Calculated properties

Formula, Space group, Theory, Result
Cd4PoSe3, Pmm2, r2SCAN+rVV10, hole mass (along a) 0.14 m_e; hole mass (along c) 1.5 m_e; hole mass (along b) 30 m_e
BiAm3Sn4O14, R-3m, DFT (r2SCAN), hole mass (in the ab plane) 3.6 m_e; hole mass (along c) 13 m_e
LiBaGaSb2, I-4m2, r2SCAN+rVV10, hole mass (in the ab plane) 1.1 m_e; hole mass (along c) 0.047 m_e
Tl4GeSiS6, P1, r2SCAN+rVV10, hole mass (at 9° from a) 0.56 m_e; hole mass (at 20° from the normal to the ab plane) 0.97 m_e; hole mass (at 11° from the normal to the ac plane) 3.6 m_e
trigonal Cm2O2S, P-3m1, DFT (r2SCAN), hole mass (in the ab plane) 1.3 m_e; hole mass (along c) 4.6 m_e
Cs3TlNp2O9, P-3m1, DFT (r2SCAN), hole mass (in the ab plane) 1.9 m_e; hole mass (along c) 1.0 m_e
triclinic C18H12F3NO3, P-1, r2SCAN+rVV10, hole mass (at 10° from b) 12 m_e; hole mass (at 22° from the normal to the bc plane) 35 m_e
rhombohedral Br6HgNpRb2, R-3, r2SCAN+rVV10, hole mass (in the ab plane) 1.7 m_e; hole mass (along c) 6.0 m_e